DFT results

gaseous HfCl(OH), name: chloro(hydroxo)hafnium / PBE0-D3(BJ)//ωB97X-D3(BJ) (remark: not checked against measurements) / anion vertical electron detachment energy (VEDE): 0.92 eV
gaseous FeS2, name: iron disulfide / ωB97M-V//ωB97X-D3(BJ) (remark: not checked against measurements; spin-contaminated) / anion vertical electron detachment energy (VEDE): 3.59 eV
gaseous Ni(PMe3), name: (trimethylphosphine)nickel / ωB97M-V//ωB97X-D3(BJ) (remark: not checked against measurements; an electronic state is unsure) / VDE (anion optimizes to a loose complex of fragments): 1.13 eV
gaseous TaOI, name: iodooxotantalum / PBE0-D3(BJ)//ωB97X-D3(BJ) (remark: not checked against measurements; probably a little low, as the bonds to iodine come out too short) / anion vertical electron detachment energy (VEDE): 1.85 eV
gaseous ReI, name: rhenium monoiodide / B2GP-PLYP-D3(BJ)//ωB97X-D3(BJ) (remark: not checked against measurements; probably a little low, as the bonds to iodine come out too short) / anion vertical electron detachment energy (VEDE): 1.99 eV
gaseous RhH2Cl, name: chlorodihydridorhodium / ωB97M-V//ωB97X-D3(BJ) (remark: not checked against measurements) / anion vertical electron detachment energy (VEDE): 3.24 eV
gaseous RuHCl, name: chlorohydridoruthenium / ωB97M-V//ωB97X-D3(BJ) (remark: not checked against measurements) / anion vertical electron detachment energy (VEDE): 2.42 eV
gaseous AcOEt, name: ethyl acetate / B2GP-PLYP-D3(BJ)//ωB97X-D3(BJ) (remark: not checked against measurements; not a one-electron transition, so may not be a spectrum's first strong band; the ion is at best metastable) / VDE (anion optimizes to a loose complex of fragments): 3.94 eV
gaseous ZrF4(OMe2), name: (dimethyl ether)tetrafluorozirconium / B2GP-PLYP-D3(BJ)//ωB97X-D3(BJ) (remark: not checked against measurements; the ion is at best metastable) / anion vertical electron detachment energy (VEDE): 1.02 eV
gaseous Mo(NtBu)2, name: bis(tert-butylimido)molybdenum / B2GP-PLYP-D3(BJ)//ωB97X-D3(BJ) (remark: not checked against measurements; spin-contaminated; an electronic state is unsure) / anion vertical electron detachment energy (VEDE): 2.30 eV
gaseous MoH2Cl4, name: tetrachlorodihydridomolybdenum / B2GP-PLYP-D3(BJ)//ωB97X-D3(BJ) (remark: not checked against measurements) / VDE of the anion after isomerisation: 3.10 eV
gaseous Cu(nacnac)(NH3), name: ammine(N,N'-dimethyl-2,4-pentanediiminato)copper / r²SCAN-D4//ωB97X-D3(BJ) (remark: not checked against measurements; the ion is at best metastable) / VDE (anion optimizes to a loose complex of fragments): 0.58 eV
gaseous CrO, name: chromium monoxide / B2GP-PLYP-D3(BJ)//ωB97X-D3(BJ) (remark: not checked against measurements; a ground state's spin is unsure; spin-contaminated) / anion vertical electron detachment energy (VEDE): 1.78 eV
gaseous benzotriazole / ωB97M-V//ωB97X-D3(BJ) (remark: not checked against measurements; more diffuse functions might bind the anion more; the ion is at best metastable) / anion vertical electron detachment energy (VEDE): 0.00 eV
gaseous FeH(CO)2, name: dicarbonylhydridoiron / PBE0-D3(BJ)//ωB97X-D3(BJ) (remark: not checked against measurements) / anion vertical electron detachment energy (VEDE): 2.09 eV
gaseous BMe3(OH2), name: aquatrimethylboron / r²SCAN-D4//ωB97X-D3(BJ) (remark: not checked against measurements; the ion is at best metastable) / VDE (anion optimizes to a loose complex of fragments): 3.00 eV
gaseous GaH3(thf), name: trihydrido(tetrahydrofuran)gallium / B2GP-PLYP-D3(BJ)//ωB97X-D3(BJ) (remark: not checked against measurements; the ion is at best metastable) / VDE (anion optimizes to a loose complex of fragments): 1.13 eV
gaseous C2HF3, name: trifluoroethylene / CCSD(T)//ωB97X-D3(BJ) (remark: not checked against measurements; the ion is at best metastable) / anion vertical electron detachment energy (VEDE): 0.86 eV
gaseous BMe(PH3), name: methyl(phosphine)boron / CCSD(T)//ωB97X-D3(BJ) (remark: not checked against measurements) / anion vertical electron detachment energy (VEDE): 0.50 eV
gaseous CH2NMe2, name: dimethylaminomethyl radical / ωB97M-V//ωB97X-D3(BJ) (remark: not checked against measurements; the ion is at best metastable) / anion vertical electron detachment energy (VEDE): 0.22 eV
gaseous Zn(OH)(Me-amd), name: (N,N'-dimethylacetamidinato)(hydroxo)zinc / PBE0-D3(BJ)//ωB97X-D3(BJ) (remark: not checked against measurements; the ion is at best metastable) / anion vertical electron detachment energy (VEDE): 0.70 eV
gaseous ZnEt2(NCMe), name: (acetonitrile)diethylzinc / ωB97M-V//ωB97X-D3(BJ) (remark: not checked against measurements; the ion is at best metastable) / anion vertical electron detachment energy (VEDE): 1.41 eV
gaseous CoCl2(NH2), name: amidodichlorocobalt / ωB97M-V//ωB97X-D3(BJ) (remark: not checked against measurements; not a one-electron transition, so may not be a spectrum's first strong band) / anion vertical electron detachment energy (VEDE): 3.91 eV
gaseous TaI3, name: tantalum triiodide / B2GP-PLYP-D3(BJ)//ωB97X-D3(BJ) (remark: not checked against measurements; probably a little low, as the bonds to iodine come out too short) / anion vertical electron detachment energy (VEDE): 1.90 eV